Calculated properties

rhombohedral CaIrGaAl(11$\bar{2}$0) surface (R3m, #160), 12.8 Å thick | vdW-DF-cx (remark: doubtful: it includes the strain energy of another functional's geometry) | γ$_{surf}$: 1.50 J m⁻²